Simulation summary

* Ag3NO3Se (No. 161), arsenic incorporated on the nitrogen sublattice, sublattice concentration 1/4: PET-OMat-S (machine-learned potential) substitutional energy -1.2 eV
* vanadium(IV) selenide (VSe2), neutral antisite vanadium on the selenium sublattice in a sheet, supercell size: 36 atoms: DFT (PBEsol) total spin moment ms of the cell 4.903 μ_B, largest atomic spin magnetic moment 0.631 μ_B
* Ba2SiSe4 (No. 11), rubidium incorporated on the barium sublattice (11-fold site), dopant: Rb, 6.25%: r2SCAN meta-GGA a 7.002 angstrom, b-axis length 6.994 angstrom, lattice parameter c 9.302 angstrom, mean distance between the dopant and its 11 nearest neighbours 3.607 angstrom, per-atom volume change ΔV/V0 -0.239 %
* ordered Hf0.5Ti0.5S2 (No. 12), two-dimensional crystal, layer count 1: r2SCAN+rVV10 VBM depth below vacuum 6.4 eV